Simulation summary

| Compound | Symmetry | Theory | Remark | Result |
|---|---|---|---|---|
| C₁₀H₁₂BrNO₂ | P2₁, monoclinic | r²SCAN+rVV10 | - | computed smallest direct gap 3.86 eV |
| Mg₂Si | Pnma, orthorhombic | r²SCAN | - | Si-site V_zz 0.97 ×10²¹ V/m²; electric field gradient asymmetry η at the silicon nucleus 0.30 |
| Y₆Te₅Se | C2/m, monoclinic | r²SCAN+rVV10 | - | unscreened plasma energy of the conduction electrons 1.81 eV; smallest principal Drude plasma energy ħω_p 1.63 eV; lowest bulk plasmon energy 15.85 eV; localised surface plasmon Q factor (−ε_1/ε_2) for 633 nm light 0.49; absorptance averaged over the solar spectrum in the opaque limit 50 %; luminous transmittance of a 10 nm thick film 65 % |
| ordered Zr₀.₂₅Ti₀.₇₅ | Pmmn, orthorhombic | r²SCAN | - | density of states at the Fermi energy 0.94 per eV per atom |
| PdGa₄ | P4̄2₁c, tetragonal | r²SCAN | - | reflectance at 450 nm 72 %; reflectance at 550 nm 73 %; reflectance at 633 nm 75 %; reflectance at 650 nm 75 % |
| Pb₂HgS₂I₂ | C2/m, monoclinic | r²SCAN+rVV10 shifted to the HSE06 gap | - | direct absorption onset at α = 1 μm⁻¹ 2.98 eV; computed absorption onset energy minus bandgap 0.13 eV; direct absorption onset at α = 10 μm⁻¹ 3.24 eV; coefficient of direct absorption for 589 nm light 0.00 per μm; η_max of an ideal 0.5 μm thick solar cell (direct transitions only) 4.6 % |
| TiCrMn | Amm2, orthorhombic | r²SCAN | - | average QTAIM charge of Ti 1.24 e; average QTAIM charge of Cr -0.50 e; average QTAIM charge of Mn -0.73 e |
| Sn₃Se₃S | Cmcm, orthorhombic | r²SCAN+rVV10 | - | density of states at the Fermi energy including spin-orbit interaction 0.43 per eV per atom |
| BaThTe₄ | C2/m, monoclinic | r²SCAN+rVV10 | - | average QTAIM charge of Ba 1.40 e; average QTAIM charge of Th 2.01 e; average QTAIM charge of Te -0.85 e |
| Mg2Ru5SnSi2 | P4/mbm | r²SCAN | - | mean Bader atomic volume of magnesium 5.8 Å3; mean Bader atomic volume of ruthenium 20.8 Å3; mean Bader atomic volume of tin 16.0 Å3; mean Bader atomic volume of silicon 10.6 Å3 |
| C₁₀H₁₀Cl₂CuN₂ | P2₁/c, monoclinic | HSE | - | magnitude of the largest Cu magnetic moment within atomic spheres 0.69 μB |
| Sr₂CoO₄ | I4/mmm, tetragonal | r²SCAN+U | metallic, and in good metals electrons carry most of the heat | B/G ratio 1.83; longitudinal acoustic velocity 6.18 km s⁻¹; speed of sound (transverse waves) 3.47 km s⁻¹; mean sound speed 3.86 km s⁻¹; Θ_D 487 K; minimum lattice thermal conductivity 1.3 W/(m·K) |